formula & symmetry & case & functional & electron affinity [eV] \\
\hline
InGa$_{2}$P$_{3}$(100) surface & C2, #5 & thickness t = 11.8 Å & hybrid DFT (HSE06) & 3.7 \\